alpha-Al2O3, substitutional In on the Al site (In_Al), charge -2, In relaxed off the site by PBEsol => In self-force constant along the softest principal axis 7.3 eV/Å², middle eigenvalue of the on-site force-constant matrix of In 18.0 eV/Å², largest eigenvalue of the on-site force-constant matrix of In 18.0 eV/Å²